r2SCAN predicts that a (010)-oriented monoclinic Au6 Mg2 Pd1 surface (space group C2/m, no. 12) (5.9 Å thick) has a mean distance to the closest neighbouring atom of 2.748 Å, a slab thickness between the outermost nuclei of 3.942 Å and a closest atom–atom distance of 2.663 Å.
r2SCAN gives a (11-20)-oriented rhombohedral Cu1 Pt3 surface (space group R-3m, no. 166) (4.1 Å thick) a mean distance to the closest neighbouring atom of 2.575 Å, a slab thickness between the outermost nuclei of 2.619 Å and a closest atom–atom distance of 2.459 Å.
r2SCAN gives a (101)-oriented tetragonal Co1 Ge4 Ir1 surface (space group P4/mmm, no. 123) (10.0 Å thick) a mean distance to the closest neighbouring atom of 2.440 Å, a slab thickness between the outermost nuclei of 8.244 Å and a closest atom–atom distance of 2.396 Å.
PBEsol gives a (110)-oriented cubic As1 Mn1 Ru2 surface (space group Fm-3m, no. 225) (4.2 Å thick) a mean distance to the closest neighbouring atom of 2.509 Å, a slab thickness between the outermost nuclei of 2.354 Å and a closest atom–atom distance of 2.502 Å.